Rh₂PdPtO₄ [P2/m]
functional: HSE
remark: doubtful: it includes the strain energy of another functional's geometry
ΔH_mix relative to RhPdO₂ (R3̄m) and RhPtO₂ (R3̄m): 0.723 meV atom⁻¹